Computed values

HSE06 on r2SCAN geometries predicts that a Zn atom (bonded to 4 O at 1.92 to 2.02 Å) in a-InGaZnO$_4$ obtained at a quenching rate of 3 K ps⁻¹ (defect-free, melt-quenched sample 1) (remark: such values missed their lab check; a learned potential made the glass) has a ⁶⁷Zn C_Q of 13.9 MHz.